Computed values

compound, symmetry, case, method, remark, result
Cl-modified Si(100) (13.5 Cl atoms/nm² added to the clean p(2×2) buckled-dimer surface), -, "recoil ejection of SiCl3 from the surface, SiCl3 group with 1 Si–Si back-bond and its Si at 1.88 Å below the outermost atom, launched as a whole along the outward normal, 1.18 nm² surface cell, T = 0 K", r2SCAN molecular dynamics, "not checked against measurements; may be off, as the trajectory didn't conserve energy well", estimated asymptotic outward kinetic energy of Si2Cl5 for an initial recoil energy of 3.445 eV 0.10 eV
OsAl, "Pm-3m, no. 221", "Sc in solid solution, element-rich limits at μ_i = μ_i(pure element) or where a vacancy formation energy reaches zero, other compounds neglected", r2SCAN meta-GGA, this method missed its lab check; this route is in doubt, "activation energy for Os-vacancy-mediated diffusion at equilibrium under Os-rich conditions, referenced to the most stable site 4.89 eV; Q (V_Al mechanism, equilibrium, Os-rich, from the most stable site) 6.19 eV; Q (V_Os mechanism, equilibrium, Al-rich, from the most stable site) 3.22 eV; activation energy for Al-vacancy-mediated diffusion at equilibrium under Al-rich conditions, referenced to the most stable site 8.06 eV"
luzonite Ga0.75Al0.25As, "P-43m, no. 215", "point defect Re_Al, ordered phase of the alloy", DD-RSH-CAM, "spin-orbit coupling matters here, and is left out; less sure for a partly filled d or f shell", (+/0) level relative to the valence band maximum 0.41 eV; (+/0) level's depth below the conduction band minimum 1.48 eV; (0/-) level relative to the valence band maximum 1.70 eV; (0/-) level's depth below the conduction band minimum 0.19 eV
hcp Ru (11-21)[1-100] symmetric tilt grain boundary containing Pd, -, Γ = 1/0.84 atoms/nm², RPBE, only its sign in r2SCAN was checked against measurements, "ΔW_sep per solute atom (Rice-Wang), solute at the most stable site of either fracture surface, negative for embrittlement -1.15 eV"
"hydroxylated α-cristobalite SiO2(101) (single silanols, 4.9 OH/nm²)", -, "band of the O-H stretch of OH bonded to Si (one mode per cell) at the reacting site before the step Hf-O-H* + HfCl4 → Hf-O-HfCl3* + HCl (earlier: HfCl4 binds at O-H and loses Cl as HCl, then H2O replaces the grafted group's Cl with OH, releasing HCl (three times)), supercell cross-section 1.6 nm²", DFT (PBEsol), -, mean length of the bonds involved in the stretch 0.975 Å
Al0.25Ga0.75N grown pseudomorphically on GaN(0001), -, N atom (bonded to 4 Ga at 1.94 to 1.98 Å; 5.1 Å from the defect's centre; 1.6 Å into the GaN from the interface at the Ga face (0001) of GaN) at an N vacancy (charge +1; 3.5 Å into the Al0.25Ga0.75N from the interface at the Ga face (0001) of GaN) in a stack, r2SCAN ΔSCF on HSE06 geometries, atoms' shifts narrowly missed their lab check; one small model of the interface; the alloy is an ordered stand-in, N 1s CLS vs. the mean BE in the defect-free GaN interior 0.37 eV
amorphous 1:4:1 indium-gallium-zinc oxide, -, "O atom (neighbours Zn at 1.89 Å (which has 4 O), In at 2.01 Å (5 O), In at 2.12 Å (6 O)), pristine structure from quench run 5", HSE06 ΔSCF on r2SCAN geometries, not checked against measurements; a learned potential made the glass, O 1s core-level shift (CLS) from the mean O binding energy in the pristine film -0.51 eV
β-Si3N4(0001) slab with 6.0 Si–H groups and 6.0 NH groups per nm², -, "recoil ejection of SiH from the surface, SiH given 19.9 eV along the outward surface normal as one unit, bound by 3 Si-N bonds, Si 1.16 Å beneath the top atom, 1.50 nm² cell, T = 0 K, one MD run, leaving fragment counted as the kicked atoms and any ligands that stayed on them, without those that detached", r2SCAN molecular dynamics, "may be off, as the trajectory didn't conserve energy well", Δz(t = 225.44 fs) of the outgoing fragment 3.51 Å; Δz(t = 270.78 fs) of the outgoing fragment 4.00 Å; Δz(t = 409.26 fs) of the outgoing fragment 4.50 Å
single interstitial Rh atom in a-CaMgSi2O6, -, "net charge +1, mean of the cells", r2SCAN meta-GGA, not checked against measurements; a learned potential made the glass; a lower path may be missing, overall barrier to travel 10 Å from the most stable position 2.03 eV
Ni at the coincidence interface of Cu(111) with Ta-terminated trigonal Ta2N(0001), -, "one solute atom per 0.72 nm², matched at 13:9 surface cells, rotated by 13.9°, Ta2N strained by -1.2% and -1.2%", DFT (PBEsol), "the same calculation in r2SCAN missed its lab check; an idealized interface, with no sites tried inside the Ta2N; the conductor would break within itself first", "change in Griffith work of interfacial separation per solute atom (Rice-Wang, negative if embrittling), solute on the Ta2N fracture surface 0.13 eV"
m-ZrO2, -, "point defect As_O, O sublattice position coordinated by 4 Zr atoms, mean separation 2.21 Å, total spin magnetization 0 μB (charge state +3), 1 μB (charge state +2), metastable state of the +2 defect", HSE06 hybrid DFT, it has rearranged away from the named sites; one charge is never the lowest (negative U); the host also self-traps holes; such values missed their lab check, emission FWHM at 0 K for hole capture in charge state +2 0.53 eV
amorphous In-Ga-Zn oxide (In:Ga:Zn = 3:2:1), -, "O atom (bonded to 3 In and 1 Ga at 1.95 to 2.36 Å), defect-free, quenched sample 8", r2SCAN meta-GGA, such values missed their lab check; a learned potential made the glass, ¹⁷O quadrupolar coupling constant C_Q 1.65 MHz; electric-field-gradient (EFG) asymmetry η 0.32
amorphous In-Ga-Zn oxide (In:Ga:Zn = 2:3:1), -, "In atom (bonded to 5 O; to 6 O without the defect; 2.62 Å from the defect) at an O vacancy (charge 0; the missing O was bonded to 1 In and 2 Ga; nearest metals Ga at 1.7 Å, Ga at 1.8 Å, In at 2.6 Å, In at 3.2 Å and Zn at 3.5 Å)", LAK on r2SCAN geometries, "such values missed their lab check, which had only other elements; a learned potential made the glass", ¹¹⁵In quadrupole coupling C_Q (eQV_zz/h) 337 MHz
intermediate species in Sc–O bond rupture via HCl attack on ScCl2(H2O)-OSc(OH)2(H2O) (a molecular model of Sc2O3) in aqueous medium, -, "3 further explicit waters, etchant at 1 mol/L, its parts already together, a path on which the metal first binds the new group; at this point: with the bond whole and a new group other than water on the metal", B3LYP-D4/C-PCM, -, length of the Sc–O bond to the leaving group 2.095 Å
Ge(100)-(2×1) with one OH and one H coadsorbed on each dimer in a non-alternating arrangement along the row, -, "Cl atom (bonded to Mo; one of 2 alike) of intact adsorbed MoO2Cl2, at a coverage of 0.78/nm²", HSE06 ΔSCF on r2SCAN+rVV10 geometries, "its lab check passed, but had no case like this; less sure, as electrons probably drifted into a level that the hole pulls down", BE(Cl 2p3/2) relative to E_vac of the surface prior to adsorption (single-line experimental calibration) 203.68 eV
reaction Al(iPr-amd)Cl2* → Al(iPr-amd)Cl* + Cl* on Al-terminated NiAl(100), -, "iPr-amd: N,N'-diisopropylacetamidinate", harmonic transition-state theory on optB88-vdW//rev-vdW-DF2, the same calculation in rev-vdW-DF2 missed its lab check on barriers, "base-10 logarithm of the forward reaction rate constant in s⁻¹ at 200 °C 9.3; base-10 logarithm of the forward reaction rate constant in s⁻¹ at 300 °C 10.0; base-10 logarithm of the forward reaction rate constant in s⁻¹ at 400 °C 10.5; 300 °C reverse rate constant per site at unit coverages, log10(k/s⁻¹) 5.9; common logarithm of the reaction probability per molecule striking the surface from the gas at 300 °C 0.0"
"Hf0.5Zr0.5O2:Al,V (9.38 and 9.38 cat%, respectively) in the monoclinic P21/c phase", -, "stress-free, Hf13Zr13Al3V3O64 SQS supercell, one configuration", HSE06 hybrid DFT, not checked against measurements, mean high-frequency relative permittivity 4.46
H3PO4-mediated Sc–N bond scission in the ScN model cluster ScF2(H2O)-NHSc(OH)2(H2O) in water, -, "+3 explicit H₂O, c(etchant) = 1 mol/L, metal first coordinates the entering group, alternative to the most favorable path found", r2SCAN-D4/SMD//B3LYP-D4, "this method missed its lab check; the metal has fewer neighbors than in many solids, so may react far more easily than its film; the metal may hold too few waters; ωB97M-V's barriers on metals are below measured ones; forms with a further bridge, which can be much lower, were left out", Gibbs free energy barrier at 25 °C (largest rise from the reactants or any preceding minimum) 53.9 kJ mol⁻¹
HfN, "Fm-3m, no. 225", carbon trapped by the nitrogen vacancy, PBEsol on rescaled r2SCAN geometries, not checked against measurements, log₁₀ c_v for 50% C trapping at 100 °C (c_v in vacancies per host atom) -84.7; log₁₀ c_v for 50% C trapping at 400 °C (c_v in vacancies per host atom) -46.7; log₁₀ c_v for 50% C trapping at 800 °C (c_v in vacancies per host atom) -29.0
zinc-blende BP, F-43m, "interstitial Pt, with the pure elements as reservoirs", r2SCAN with HSE06 band edges, a lower state may be missing; not checked against measurements, defect formation energy E^f for a mid-gap Fermi level 6.66 eV; thermodynamically stable charge state at E_F = E_VBM + E_g/2 0.00 e
surface dissociation step HCN* + * → CH* + N* on Si/Ti-terminated Ti5Si3(0001), -, -, rev-vdW-DF2, this method missed its lab check; the program warned about an electronic state, barrier height from the adsorbed reactant to the transition state 1.58 eV; E_TS − E(gas-phase reactant) -2.62 eV
amorphous InGaZnO4 (cooled at 3 K/ps), -, "O atom (neighbours Ga at 1.87 Å (which has 5 O), Ga at 1.89 Å (4 O), Zn at 2.00 Å (4 O), In at 2.24 Å (6 O)), defect-free, quenched sample 8, 1 eV broadening, energy scale calibrated to ZnO's measured peak", LAK with a full core hole on r2SCAN geometries, not checked against measurements; a learned potential made the glass, maximum cross-section σ_max of the 1st of 2 O K-edge absorption peaks 1.40 Mb; cross section at the 2nd of 2 maxima in the O K-edge NEXAFS 0.48 Mb
amorphous 5:1:3 indium-gallium-zinc oxide, -, "O atom (of a hydroxyl; neighbours Zn at 2.06 Å (which has 4 O), Zn at 2.09 Å (4 O), In at 2.27 Å (4 O); H at 0.987 Å; 0.99 Å from the defect) at an O vacancy holding two H (charge +2; as one H on metal and a hydroxyl; the missing O was bonded to 2 In, 1 Ga and 1 Zn; nearest metals In at 2.2 Å, Zn at 2.2 Å, In at 2.3 Å, Ga at 2.3 Å and In at 3.4 Å)", HSE06 ΔSCF on r2SCAN geometries, "a learned potential made the glass; without the cell's charged background, about 0.2 eV higher per unit of positive charge", O 1s core-level shift (CLS) from the mean O binding energy in the pristine film 1.62 eV
zinc-blende ZnS, F-43m, Ba on Zn's site, r2SCAN with HSE06 band edges, such peaks were too low in GaN, emission peak energy for radiative electron capture in charge state +1 2.55 eV
dissociation of Ta(CH3)3Cl2* into Ta(CH3)2Cl2* and CH3* on the Al-terminated Al3Ta(110) slab precovered by CH3 at 7.2 per nm², -, cell cross-section 1.4 nm^2, optB88-vdW//rev-vdW-DF2, "the same calculation in rev-vdW-DF2 missed its lab check on clean surfaces' barriers; the layer has a lower arrangement that the search missed; the barrier may be too high, as the path starts above the reactants' lowest state; the layer rearranges into a higher form than its reference, and a lower one may exist; a lower path may have been missed; only an estimate, as no saddle converged; DFT didn't follow the whole path", barrier height from the adsorbed reactant to the transition state 1.42 eV; E_TS − E(gas-phase reactant) 0.93 eV
bare Ni(111) surface, -, "ordered monolayer of the phosphonic acid C6H7O3P (R-PO(OH)2 → RPO3H* + ½ H2, R = phenyl), 3.85 molecules/nm², 2 per cell", r2SCAN+rVV10 on rev-vdW-DF2 geometries, not checked against measurements; uncertain by about 0.2 μB, change in spin moment of the ferromagnetic slab upon adsorption 0.1 μB per molecule
chlorine substituting for oxygen in amorphous indium gallium zinc oxide (In:Ga:Zn = 1:1:2), -, "n-type limit (E_F at the CBM), references ½Cl2 and ½O2", HSE06 hybrid DFT, a learned potential made the glass; not checked against measurements, "σ(E_f) over sites, q = +1 0.49 eV"
amorphous Ga-Zn oxide (Ga:Zn = 2:1), -, "O atom (neighbours Ga at 1.89 Å (which has 4 O), Ga at 1.91 Å (5 O), Ga at 1.98 Å (5 O), Zn at 2.12 Å (4 O); 3.74 Å from the defect) at an O vacancy (charge +2; the missing O was bonded to 2 Ga and 1 Zn; nearest metals Zn at 2.2 Å, Ga at 2.9 Å, Ga at 3.4 Å, Ga at 3.4 Å and Zn at 3.4 Å)", r2SCAN meta-GGA, such values missed their lab check; a learned potential made the glass; includes a lasting rearrangement of the glass, ¹⁷O quadrupolar coupling constant C_Q 3.63 MHz; electric-field-gradient (EFG) asymmetry η 0.31
the reaction AlI3* → AlI2* + I* on Al/Rh-terminated RhAl(110) precovered with 15.8 Rh per nm², -, 1.01 nm² cell, harmonic transition-state theory on RPBE//rev-vdW-DF2, "the surface itself rearranges; a bond is so stretched that an adsorbate may be little more than its pieces; an adsorbed state may be short-lived; it may split as it lands; a ligand has nearly left the adsorbed molecule; may be too fast, as any rise to the separated fragments isn't counted", base-10 logarithm of the forward reaction rate constant in s⁻¹ at 200 °C 9.6; base-10 logarithm of the forward reaction rate constant in s⁻¹ at 300 °C 10.1; base-10 logarithm of the forward reaction rate constant in s⁻¹ at 400 °C 10.5
"bare WC(0001), ending in W", -, "ordered monolayer of the phosphonic acid C18H39O3P (R-PO(OH)2 → RPO3H* + ½ H2, R = octadecyl), 3.42 molecules/nm², 1 per cell", optB88-vdW on rev-vdW-DF2 geometries, not checked against measurements; noisy by about 0.05 eV, work function of the bare surface 5.07 eV
"layered hexagonal phase of AlN containing lithium at 2.08% and silicon at 4.17% of the cation sites, constrained to stay flat", -, "stress-free, Al45Si2LiN48 SQS supercell, one configuration", r2SCAN+rVV10, -, ECN of N 4.6; mean bond length around N 1.937 Å
cubic Y2O3, "Ia-3, no. 206", "(Zr_Y–O_i) defect complex, charge 0, spin 1/2, on the Y site with 6 O at a mean 2.28 Å, about C1 symmetry, nucleus: Y with 6 O at 2.25 to 2.30 Å, 4.15 Å from the atom with the most spin", PBEsol on HSE06 geometries, this charge is never the stable one, atomic spin population (Voronoi partitioning) 0.006 electrons